Relaxed structures from a DFT study of EtOH adsorbed on bare TaC(100)

They can include metastable forms and reference structures, such as a clean host or a free molecule. Learned potentials proposed many of the starting structures, and made any amorphous part.

A slab (C54H6OTa52), relaxed in r2SCAN+rVV10 with the first 52 atoms held:
113
Lattice="11.3545 0 0 0 11.3545 0 0 0 28" pbc="T T F"
C 0 0 5
Ta 2.184 0.437 5
C 4.367 0.873 5
Ta 6.551 1.31 5
C 8.734 1.747 5
Ta 10.918 2.184 5
C 1.747 2.62 5
Ta 3.93 3.057 5
C 6.114 3.494 5
Ta 8.298 3.93 5
C 10.481 4.367 5
Ta 1.31 4.804 5
C 3.494 5.241 5
Ta 5.677 5.677 5
C 7.861 6.114 5
Ta 10.044 6.551 5
C 0.873 6.987 5
Ta 3.057 7.424 5
C 5.241 7.861 5
Ta 7.424 8.298 5
C 9.608 8.734 5
Ta 0.437 9.171 5
C 2.62 9.608 5
Ta 4.804 10.044 5
C 6.987 10.481 5
Ta 9.171 10.918 5
Ta 0 0 7.227
C 2.184 0.437 7.227
Ta 4.367 0.873 7.227
C 6.551 1.31 7.227
Ta 8.734 1.747 7.227
C 10.918 2.184 7.227
Ta 1.747 2.62 7.227
C 3.93 3.057 7.227
Ta 6.114 3.494 7.227
C 8.298 3.93 7.227
Ta 10.481 4.367 7.227
C 1.31 4.804 7.227
Ta 3.494 5.241 7.227
C 5.677 5.677 7.227
Ta 7.861 6.114 7.227
C 10.044 6.551 7.227
Ta 0.873 6.987 7.227
C 3.057 7.424 7.227
Ta 5.241 7.861 7.227
C 7.424 8.298 7.227
Ta 9.608 8.734 7.227
C 0.437 9.171 7.227
Ta 2.62 9.608 7.227
C 4.804 10.044 7.227
Ta 6.987 10.481 7.227
C 9.171 10.918 7.227
Ta 2.188 0.439 9.387
Ta 6.548 1.314 9.388
Ta 10.918 2.181 9.382
Ta 3.93 3.057 9.386
Ta 8.297 3.934 9.382
Ta 1.313 4.8 9.388
Ta 5.673 5.676 9.388
Ta 10.037 6.581 9.399
Ta 3.055 7.424 9.381
Ta 7.457 8.305 9.41
C 9.607 8.734 9.446
Ta 0.404 9.163 9.411
Ta 4.804 10.044 9.382
Ta 9.178 10.887 9.402
C 0.003 0.001 9.474
C 4.367 0.872 9.475
C 8.735 1.742 9.477
C 1.745 2.619 9.475
C 6.115 3.495 9.475
C 10.479 4.372 9.476
C 3.493 5.242 9.476
C 7.859 6.114 9.476
C 0.874 6.984 9.477
C 5.246 7.863 9.48
C 2.614 9.606 9.476
C 6.987 10.484 9.478
Ta 0.007 0.009 11.534
Ta 4.362 0.874 11.538
Ta 8.734 1.75 11.536
Ta 1.747 2.624 11.537
Ta 6.113 3.49 11.537
Ta 10.48 4.365 11.536
Ta 3.497 5.24 11.538
Ta 7.855 6.106 11.536
Ta 0.88 6.978 11.538
Ta 5.237 7.862 11.541
Ta 2.618 9.606 11.537
Ta 6.978 10.491 11.537
Ta 9.62 8.734 11.603
C 2.184 0.437 11.719
C 6.55 1.312 11.72
C 10.918 2.183 11.719
C 3.93 3.057 11.721
C 8.296 3.93 11.718
C 1.31 4.803 11.719
C 5.676 5.677 11.716
C 10.048 6.538 11.697
C 3.058 7.423 11.719
C 7.415 8.296 11.731
C 0.443 9.172 11.73
C 4.802 10.046 11.718
C 9.168 10.928 11.706
O 9.461 8.697 13.893
H 8.503 8.697 14.037
H 9.772 10.664 14.481
H 11.154 9.557 14.574
C 10.088 9.658 14.777
C 9.749 9.355 16.215
H 8.675 9.442 16.393
H 10.067 8.348 16.486
H 10.252 10.067 16.87

A slab (C54H6OTa52), relaxed in r2SCAN+rVV10 with the first 52 atoms held:
113
Lattice="11.3545 0 0 0 11.3545 0 0 0 28" pbc="T T F"
C 0 0 5
Ta 2.184 0.437 5
C 4.367 0.873 5
Ta 6.551 1.31 5
C 8.734 1.747 5
Ta 10.918 2.184 5
C 1.747 2.62 5
Ta 3.93 3.057 5
C 6.114 3.494 5
Ta 8.298 3.93 5
C 10.481 4.367 5
Ta 1.31 4.804 5
C 3.494 5.241 5
Ta 5.677 5.677 5
C 7.861 6.114 5
Ta 10.044 6.551 5
C 0.873 6.987 5
Ta 3.057 7.424 5
C 5.241 7.861 5
Ta 7.424 8.298 5
C 9.608 8.734 5
Ta 0.437 9.171 5
C 2.62 9.608 5
Ta 4.804 10.044 5
C 6.987 10.481 5
Ta 9.171 10.918 5
Ta 0 0 7.227
C 2.184 0.437 7.227
Ta 4.367 0.873 7.227
C 6.551 1.31 7.227
Ta 8.734 1.747 7.227
C 10.918 2.184 7.227
Ta 1.747 2.62 7.227
C 3.93 3.057 7.227
Ta 6.114 3.494 7.227
C 8.298 3.93 7.227
Ta 10.481 4.367 7.227
C 1.31 4.804 7.227
Ta 3.494 5.241 7.227
C 5.677 5.677 7.227
Ta 7.861 6.114 7.227
C 10.044 6.551 7.227
Ta 0.873 6.987 7.227
C 3.057 7.424 7.227
Ta 5.241 7.861 7.227
C 7.424 8.298 7.227
Ta 9.608 8.734 7.227
C 0.437 9.171 7.227
Ta 2.62 9.608 7.227
C 4.804 10.044 7.227
Ta 6.987 10.481 7.227
C 9.171 10.918 7.227
Ta 2.187 0.439 9.387
Ta 6.548 1.314 9.387
Ta 10.918 2.18 9.381
Ta 3.93 3.056 9.386
Ta 8.297 3.933 9.383
Ta 1.313 4.799 9.388
Ta 5.673 5.677 9.388
Ta 10.037 6.58 9.399
Ta 3.055 7.425 9.381
Ta 7.457 8.305 9.409
C 9.607 8.734 9.449
Ta 0.405 9.163 9.412
Ta 4.805 10.044 9.383
Ta 9.178 10.888 9.401
C 0.003 0 9.476
C 4.367 0.872 9.475
C 8.735 1.741 9.477
C 1.745 2.619 9.475
C 6.115 3.495 9.475
C 10.479 4.372 9.476
C 3.493 5.242 9.476
C 7.859 6.114 9.476
C 0.874 6.984 9.475
C 5.246 7.863 9.48
C 2.615 9.606 9.475
C 6.988 10.484 9.477
Ta 0.006 0.009 11.536
Ta 4.362 0.874 11.537
Ta 8.734 1.75 11.537
Ta 1.746 2.624 11.538
Ta 6.113 3.49 11.537
Ta 10.48 4.365 11.535
Ta 3.497 5.24 11.538
Ta 7.855 6.106 11.536
Ta 0.881 6.977 11.536
Ta 5.237 7.863 11.541
Ta 2.619 9.607 11.536
Ta 6.978 10.491 11.536
Ta 9.623 8.73 11.605
C 2.184 0.437 11.719
C 6.55 1.312 11.719
C 10.918 2.183 11.719
C 3.93 3.057 11.72
C 8.297 3.93 11.718
C 1.31 4.802 11.718
C 5.676 5.677 11.716
C 10.048 6.538 11.699
C 3.058 7.424 11.721
C 7.414 8.296 11.729
C 0.443 9.172 11.725
C 4.802 10.047 11.717
C 9.169 10.927 11.708
O 9.396 8.688 13.905
H 8.435 8.781 13.97
H 0.648 8.797 14.412
H 10.2 10.542 14.374
C 10.052 9.568 14.855
C 0 8.941 15.278
H 9.378 9.702 15.704
H 11.182 7.977 15.757
H 0.512 9.598 15.983

A slab (C54H6OTa52), relaxed in r2SCAN+rVV10 with the first 52 atoms held:
113
Lattice="11.3545 0 0 0 11.3545 0 0 0 28" pbc="T T F"
C 0 0 5
Ta 2.184 0.437 5
C 4.367 0.873 5
Ta 6.551 1.31 5
C 8.734 1.747 5
Ta 10.918 2.184 5
C 1.747 2.62 5
Ta 3.93 3.057 5
C 6.114 3.494 5
Ta 8.298 3.93 5
C 10.481 4.367 5
Ta 1.31 4.804 5
C 3.494 5.241 5
Ta 5.677 5.677 5
C 7.861 6.114 5
Ta 10.044 6.551 5
C 0.873 6.987 5
Ta 3.057 7.424 5
C 5.241 7.861 5
Ta 7.424 8.298 5
C 9.608 8.734 5
Ta 0.437 9.171 5
C 2.62 9.608 5
Ta 4.804 10.044 5
C 6.987 10.481 5
Ta 9.171 10.918 5
Ta 0 0 7.227
C 2.184 0.437 7.227
Ta 4.367 0.873 7.227
C 6.551 1.31 7.227
Ta 8.734 1.747 7.227
C 10.918 2.184 7.227
Ta 1.747 2.62 7.227
C 3.93 3.057 7.227
Ta 6.114 3.494 7.227
C 8.298 3.93 7.227
Ta 10.481 4.367 7.227
C 1.31 4.804 7.227
Ta 3.494 5.241 7.227
C 5.677 5.677 7.227
Ta 7.861 6.114 7.227
C 10.044 6.551 7.227
Ta 0.873 6.987 7.227
C 3.057 7.424 7.227
Ta 5.241 7.861 7.227
C 7.424 8.298 7.227
Ta 9.608 8.734 7.227
C 0.437 9.171 7.227
Ta 2.62 9.608 7.227
C 4.804 10.044 7.227
Ta 6.987 10.481 7.227
C 9.171 10.918 7.227
Ta 2.189 0.438 9.387
Ta 6.548 1.315 9.388
Ta 10.919 2.181 9.381
Ta 3.931 3.058 9.386
Ta 8.297 3.933 9.382
Ta 1.313 4.801 9.388
Ta 5.673 5.676 9.387
Ta 10.037 6.581 9.399
Ta 3.055 7.425 9.383
Ta 7.457 8.305 9.411
C 9.608 8.734 9.447
Ta 0.404 9.163 9.41
Ta 4.805 10.043 9.382
Ta 9.179 10.887 9.402
C 0.003 0 9.478
C 4.368 0.872 9.475
C 8.736 1.741 9.477
C 1.746 2.62 9.475
C 6.115 3.495 9.475
C 10.48 4.373 9.475
C 3.494 5.243 9.475
C 7.858 6.114 9.477
C 0.873 6.985 9.476
C 5.246 7.862 9.477
C 2.614 9.606 9.48
C 6.987 10.484 9.474
Ta 0.009 0.01 11.537
Ta 4.363 0.875 11.537
Ta 8.736 1.75 11.536
Ta 1.748 2.625 11.537
Ta 6.114 3.49 11.538
Ta 10.481 4.365 11.535
Ta 3.498 5.241 11.537
Ta 7.856 6.105 11.538
Ta 0.879 6.979 11.536
Ta 5.242 7.862 11.538
Ta 2.623 9.607 11.541
Ta 6.979 10.49 11.533
Ta 9.597 8.729 11.603
C 2.186 0.438 11.717
C 6.551 1.311 11.72
C 10.919 2.184 11.719
C 3.931 3.057 11.721
C 8.297 3.93 11.718
C 1.31 4.803 11.719
C 5.676 5.677 11.718
C 10.046 6.538 11.697
C 3.058 7.423 11.717
C 7.417 8.296 11.729
C 0.445 9.173 11.732
C 4.803 10.046 11.72
C 9.168 10.928 11.706
O 9.751 8.758 13.893
H 10.629 9.136 14.045
H 8.681 10.439 14.476
H 7.852 8.874 14.565
C 8.789 9.39 14.772
C 9.213 9.247 16.212
H 10.163 9.754 16.396
H 9.319 8.197 16.484
H 8.464 9.701 16.864

A slab (C54H6OTa52), relaxed in r2SCAN+rVV10 with the first 52 atoms held:
113
Lattice="11.3545 0 0 0 11.3545 0 0 0 28" pbc="T T F"
C 0 0 5
Ta 2.184 0.437 5
C 4.367 0.873 5
Ta 6.551 1.31 5
C 8.734 1.747 5
Ta 10.918 2.184 5
C 1.747 2.62 5
Ta 3.93 3.057 5
C 6.114 3.494 5
Ta 8.298 3.93 5
C 10.481 4.367 5
Ta 1.31 4.804 5
C 3.494 5.241 5
Ta 5.677 5.677 5
C 7.861 6.114 5
Ta 10.044 6.551 5
C 0.873 6.987 5
Ta 3.057 7.424 5
C 5.241 7.861 5
Ta 7.424 8.298 5
C 9.608 8.734 5
Ta 0.437 9.171 5
C 2.62 9.608 5
Ta 4.804 10.044 5
C 6.987 10.481 5
Ta 9.171 10.918 5
Ta 0 0 7.227
C 2.184 0.437 7.227
Ta 4.367 0.873 7.227
C 6.551 1.31 7.227
Ta 8.734 1.747 7.227
C 10.918 2.184 7.227
Ta 1.747 2.62 7.227
C 3.93 3.057 7.227
Ta 6.114 3.494 7.227
C 8.298 3.93 7.227
Ta 10.481 4.367 7.227
C 1.31 4.804 7.227
Ta 3.494 5.241 7.227
C 5.677 5.677 7.227
Ta 7.861 6.114 7.227
C 10.044 6.551 7.227
Ta 0.873 6.987 7.227
C 3.057 7.424 7.227
Ta 5.241 7.861 7.227
C 7.424 8.298 7.227
Ta 9.608 8.734 7.227
C 0.437 9.171 7.227
Ta 2.62 9.608 7.227
C 4.804 10.044 7.227
Ta 6.987 10.481 7.227
C 9.171 10.918 7.227
Ta 2.188 0.44 9.388
Ta 6.549 1.314 9.387
Ta 10.918 2.182 9.381
Ta 3.931 3.057 9.386
Ta 8.298 3.931 9.382
Ta 1.311 4.799 9.388
Ta 5.673 5.674 9.387
Ta 10.036 6.584 9.411
Ta 3.053 7.423 9.382
Ta 7.455 8.305 9.401
Ta 0.407 9.164 9.398
Ta 4.807 10.045 9.382
Ta 9.179 10.885 9.413
C 0.004 0 9.476
C 4.368 0.872 9.475
C 8.736 1.741 9.477
C 1.745 2.62 9.476
C 6.116 3.494 9.475
C 10.479 4.373 9.48
C 3.492 5.242 9.475
C 7.858 6.114 9.478
C 0.873 6.985 9.476
C 5.246 7.862 9.475
C 9.608 8.734 9.45
C 2.615 9.606 9.476
C 6.987 10.484 9.474
Ta 0.01 0.006 11.537
Ta 4.364 0.874 11.537
Ta 8.736 1.746 11.538
Ta 1.747 2.624 11.538
Ta 6.114 3.489 11.538
Ta 10.479 4.366 11.541
Ta 3.497 5.24 11.537
Ta 7.851 6.105 11.537
Ta 0.881 6.982 11.536
Ta 5.237 7.86 11.534
Ta 2.623 9.607 11.535
Ta 6.979 10.488 11.533
Ta 9.607 8.741 11.608
C 2.185 0.436 11.719
C 6.55 1.311 11.719
C 10.919 2.185 11.719
C 3.93 3.057 11.721
C 8.296 3.928 11.718
C 1.31 4.802 11.717
C 5.675 5.677 11.72
C 10.045 6.543 11.733
C 3.057 7.423 11.718
C 7.413 8.294 11.7
C 0.451 9.175 11.693
C 4.805 10.044 11.721
C 9.17 10.924 11.732
O 9.684 8.613 13.894
H 9.547 7.695 14.16
H 7.092 9.303 14.38
H 9.283 10.509 14.446
C 9.174 9.523 14.897
C 7.739 9.229 15.258
H 7.63 8.224 15.673
H 9.832 9.458 15.768
H 7.392 9.943 16.008

A slab (C54H6OTa52), relaxed in rev-vdW-DF2 with the first 52 atoms held:
113
Lattice="11.3795 0 0 0 11.3795 0 0 0 28.0616" pbc="T T F"
C 0 0 5.011
Ta 2.189 0.438 5.011
C 4.377 0.875 5.011
Ta 6.565 1.313 5.011
C 8.753 1.751 5.011
Ta 10.942 2.189 5.011
C 1.751 2.626 5.011
Ta 3.939 3.064 5.011
C 6.128 3.502 5.011
Ta 8.316 3.939 5.011
C 10.504 4.377 5.011
Ta 1.313 4.815 5.011
C 3.502 5.253 5.011
Ta 5.69 5.69 5.011
C 7.878 6.128 5.011
Ta 10.066 6.565 5.011
C 0.875 7.002 5.011
Ta 3.064 7.44 5.011
C 5.253 7.878 5.011
Ta 7.44 8.316 5.011
C 9.629 8.753 5.011
Ta 0.438 9.191 5.011
C 2.626 9.629 5.011
Ta 4.815 10.066 5.011
C 7.002 10.504 5.011
Ta 9.191 10.942 5.011
Ta 0 0 7.243
C 2.189 0.438 7.243
Ta 4.377 0.875 7.243
C 6.565 1.313 7.243
Ta 8.753 1.751 7.243
C 10.942 2.189 7.243
Ta 1.751 2.626 7.243
C 3.939 3.064 7.243
Ta 6.128 3.502 7.243
C 8.316 3.939 7.243
Ta 10.504 4.377 7.243
C 1.313 4.815 7.243
Ta 3.502 5.253 7.243
C 5.69 5.69 7.243
Ta 7.878 6.128 7.243
C 10.066 6.565 7.243
Ta 0.875 7.002 7.243
C 3.064 7.44 7.243
Ta 5.253 7.878 7.243
C 7.44 8.316 7.243
Ta 9.629 8.753 7.243
C 0.438 9.191 7.243
Ta 2.626 9.629 7.243
C 4.815 10.066 7.243
Ta 7.002 10.504 7.243
C 9.191 10.942 7.243
Ta 2.192 0.439 9.412
Ta 6.563 1.316 9.411
Ta 10.942 2.187 9.407
Ta 3.939 3.063 9.411
Ta 8.315 3.941 9.407
Ta 1.315 4.811 9.412
Ta 5.686 5.689 9.412
Ta 10.06 6.591 9.422
Ta 3.062 7.441 9.407
Ta 7.468 8.323 9.43
Ta 0.409 9.184 9.432
Ta 4.814 10.066 9.408
Ta 9.197 10.915 9.425
C 0.002 0 9.495
C 4.377 0.874 9.496
C 8.754 1.746 9.497
C 1.75 2.625 9.495
C 6.128 3.502 9.495
C 10.502 4.382 9.496
C 3.501 5.253 9.496
C 7.876 6.128 9.497
C 0.875 7 9.498
C 5.257 7.88 9.501
C 9.629 8.753 9.467
C 2.62 9.627 9.497
C 7.003 10.506 9.498
Ta 0.007 0.009 11.562
Ta 4.372 0.876 11.567
Ta 8.753 1.753 11.566
Ta 1.751 2.63 11.566
Ta 6.126 3.498 11.566
Ta 10.503 4.375 11.566
Ta 3.504 5.252 11.567
Ta 7.873 6.119 11.565
Ta 0.881 6.994 11.568
Ta 5.249 7.879 11.571
Ta 9.64 8.754 11.627
Ta 2.625 9.628 11.567
Ta 6.992 10.513 11.566
C 2.189 0.438 11.742
C 6.564 1.315 11.743
C 10.942 2.188 11.743
C 3.938 3.064 11.744
C 8.315 3.939 11.742
C 1.312 4.813 11.742
C 5.688 5.689 11.74
C 10.069 6.553 11.722
C 3.065 7.44 11.743
C 4.812 10.068 11.742
C 9.189 10.951 11.731
C 7.432 8.314 11.752
C 0.443 9.192 11.753
O 9.446 8.704 13.93
H 8.473 8.69 14.043
H 9.708 10.693 14.514
H 11.115 9.601 14.659
C 10.032 9.686 14.829
C 9.655 9.39 16.264
H 8.566 9.462 16.411
H 9.983 8.383 16.558
H 10.13 10.122 16.932

A slab (C54H6OTa52), relaxed in vdW-DF2 with the first 52 atoms held:
113
Lattice="11.6168 0 0 0 11.6168 0 0 0 28.6468" pbc="T T F"
C 0 0 5.116
Ta 2.235 0.447 5.116
C 4.468 0.893 5.116
Ta 6.702 1.34 5.116
C 8.936 1.787 5.116
Ta 11.17 2.235 5.116
C 1.787 2.68 5.116
Ta 4.021 3.128 5.116
C 6.255 3.575 5.116
Ta 8.49 4.021 5.116
C 10.723 4.468 5.116
Ta 1.34 4.915 5.116
C 3.575 5.362 5.116
Ta 5.808 5.808 5.116
C 8.043 6.255 5.116
Ta 10.276 6.702 5.116
C 0.893 7.148 5.116
Ta 3.128 7.596 5.116
C 5.362 8.043 5.116
Ta 7.596 8.49 5.116
C 9.83 8.936 5.116
Ta 0.447 9.383 5.116
C 2.68 9.83 5.116
Ta 4.915 10.276 5.116
C 7.148 10.723 5.116
Ta 9.383 11.17 5.116
Ta 0 0 7.394
C 2.235 0.447 7.394
Ta 4.468 0.893 7.394
C 6.702 1.34 7.394
Ta 8.936 1.787 7.394
C 11.17 2.235 7.394
Ta 1.787 2.68 7.394
C 4.021 3.128 7.394
Ta 6.255 3.575 7.394
C 8.49 4.021 7.394
Ta 10.723 4.468 7.394
C 1.34 4.915 7.394
Ta 3.575 5.362 7.394
C 5.808 5.808 7.394
Ta 8.043 6.255 7.394
C 10.276 6.702 7.394
Ta 0.893 7.148 7.394
C 3.128 7.596 7.394
Ta 5.362 8.043 7.394
C 7.596 8.49 7.394
Ta 9.83 8.936 7.394
C 0.447 9.383 7.394
Ta 2.68 9.83 7.394
C 4.915 10.276 7.394
Ta 7.148 10.723 7.394
C 9.383 11.17 7.394
Ta 2.241 0.449 9.596
Ta 6.698 1.346 9.597
Ta 11.169 2.235 9.589
Ta 4.021 3.127 9.594
Ta 8.49 4.022 9.59
Ta 1.344 4.909 9.596
Ta 5.802 5.807 9.597
Ta 10.267 6.737 9.612
Ta 3.128 7.597 9.589
Ta 7.633 8.499 9.619
Ta 0.409 9.373 9.62
Ta 4.914 10.274 9.591
Ta 9.391 11.134 9.614
C 0.004 0.002 9.714
C 4.468 0.891 9.716
C 8.937 1.781 9.716
C 1.786 2.68 9.715
C 6.257 3.575 9.715
C 10.721 4.474 9.715
C 3.574 5.364 9.716
C 8.039 6.255 9.716
C 0.895 7.145 9.718
C 5.368 8.045 9.719
C 9.829 8.936 9.679
C 2.674 9.827 9.716
C 7.147 10.727 9.719
Ta 0.011 0.016 11.808
Ta 4.46 0.893 11.816
Ta 8.937 1.788 11.813
Ta 1.788 2.689 11.815
Ta 6.254 3.568 11.815
Ta 10.72 4.468 11.813
Ta 3.581 5.362 11.816
Ta 8.034 6.244 11.812
Ta 0.903 7.135 11.815
Ta 5.36 8.045 11.818
Ta 2.678 9.826 11.815
Ta 7.135 10.735 11.815
Ta 9.843 8.937 11.877
C 2.235 0.448 11.986
C 6.702 1.342 11.986
C 11.171 2.234 11.987
C 4.021 3.128 11.989
C 8.488 4.021 11.986
C 1.34 4.914 11.986
C 5.807 5.808 11.984
C 10.28 6.69 11.963
C 3.129 7.595 11.988
C 7.587 8.487 11.994
C 0.452 9.384 11.995
C 4.913 10.279 11.987
C 9.381 11.181 11.975
O 9.672 8.872 14.252
H 8.712 8.85 14.426
H 11.378 9.748 14.95
H 9.966 10.824 14.97
C 10.32 9.815 15.195
C 10.036 9.412 16.637
H 10.392 8.4 16.835
H 8.966 9.457 16.856
H 10.546 10.1 17.316
